First-principles data

Q: What does perturbation theory (r2SCAN) give for Hg11ZnS12 (P1) (temperature: 600, bands: hse06, carriers: electrons, doping: 19)?
A: The ε<sub>inf</sub> specified in the AMSET settings is 6.6.